Simulation summary

Calculations on rhombohedral K3Y3TcO8 [R-3m, rhombohedral] with r2SCAN shifted to the HSE06 gap yield an onset of direct absorption at 10 per μm of 5.44 eV.
Calculations on orthorhombic Ba5As2OS [Cmc2_1, orthorhombic] with HSE06 + SOC yield a undoped Seebeck coefficient (a, 900 K) of -10 μV/K.
With r2SCAN + SOC, we obtain for rhombohedral Al2VO(BO3)2 [R32, rhombohedral] a magnetic anisotropy constant of -0.20 MJ/m³ and a magnetic anisotropy energy of -0.18 meV per magnetic atom.
With r2SCAN, we obtain for Sc5CoPd2 [Pbam] a Curie Weiss temperature of 80 K.
Calculations on Al replacing Zn in rhombohedral ZnInGaO4 [R3m, rhombohedral] with r2SCAN with HSE06 band edges (remark: further charges may be stable) yield a transition level above valence band (+1/0) of 2.98 eV.
Calculations on V6MoMn5 [Immm] with r2SCAN + SOC yield an orbital moments (spins along b, Mo) of -0.004 μB and an orbital moments (spins along c, Mo) of -0.003 μB.
With r2SCAN + SOC, we obtain for monoclinic LaFeGa [C2/m, monoclinic] an orbital moments (spins along [−0.14 0 1], La) of -0.015 μB, an orbital moments (spins along [−0.14 0 1], Fe) of 0.054 μB, an orbital moments (spins along [−0.14 0 1], Ga) of -0.004 μB, an orbital moments (spins along b, La) of -0.015 μB, an orbital moments (spins along b, Fe) of 0.042 μB and an orbital moments (spins along b, Ga) of -0.001 μB.
Calculations on electrons in BaCaAlF7 [P2/c] with r2SCAN + SOC yield a Seebeck coefficient at 300 K (doping 1e+18 per cm³) of -414 μV/K, a Seebeck coefficient at 300 K (doping 1e+19 per cm³) of -222 μV/K and a Seebeck coefficient at 300 K (doping 1e+20 per cm³) of -73 μV/K.
Calculations on α-GeSe with HSE06 + SOC yield a undoped Seebeck coefficient (600 K) of -635 μV/K.
With r2SCAN + SOC, we obtain for ZrMoCr4 [F-43m] a magnetic anisotropy constant of 0.40 MJ/m³ and a magnetic anisotropy energy of 0.053 meV per magnetic atom.
Calculations on a Ba-on-Sr antisite in monoclinic Ba2SrWO6 [C2/m, monoclinic] (growth conditions giving the lowest defect formation energy) with r2SCAN with HSE06 band edges (remark: further charges may be stable) yield a formation energy with Fermi level in mid gap of 0.53 eV.
Calculations on Hf replacing Mg in periclase (MgO) with r2SCAN with HSE06 band edges yield an emission width at 300 K (hole capture at charge +1) of 0.79 eV.